First-principles data

MnP, (001) slab, t ≈ 9 Å, outermost P atoms replaced with B / DFT-PBE / net moment: 0.73 μB/atom
(110) CoNiCu surface in I4mm, 7.0 Å slab / DFT-PBEsol / net moment: 0.78 μB/atom
CoNi3Pd4 in R-3m / DFT-PBEsol / net moment: 0.69 μB/atom
Co3Se4 in C2/m / rSCAN / net moment: 0.24 μB/atom
Mg3Tm in Pm-3m / DFT-PBE / net moment: 0.31 μB/atom
(100) PtNi3 surface in C2/m, 12.7 Å slab / DFT-PBE / net moment: 0.63 μB/atom
TiBrCl in P4/nmm / WC / net moment: 0.67 μB/atom
(110) C1b MnPtSb surface, 8.8 Å slab / DFT (LDA) / net moment: 1.34 μB/atom
Na4RuIrO6 in C2 / DFT-PBE / net moment: 0.25 μB/atom
(010) FeCoNi surface in Imm2, 5.3 Å slab / DFT-PBE / net moment: 1.76 μB/atom
TiVMn2B2 in Fmm2 / DFT (LDA) / net moment: 0.12 μB/atom
NbMnP in Pnma, (010) surface, 3.6 Å film / DFT-PBE / net moment: 0.55 μB/atom